Calculated properties

Q: What does r2SCAN+rVV10 give for a freestanding Hf0.5Zr0.5O2 membrane with (100) faces and 7 cation layers, derived from the antipolar orthorhombic Pbca polymorph (hkl relative to a 10.0 Å × 5.2 Å × 5.1 Å cell, alternating Hf and Zr cation planes, unpassivated) (remark: not checked against measurements)?
A: The surface stress component parallel to the 5.06 Å lattice vector (positive = tensile) is 0.80 N/m, the surface stress component perpendicular to the 5.06 Å axis (positive in tension) is 4.06 N/m and the surface shear stress magnitude along the 5.06 Å cell vector is 3.12 N/m.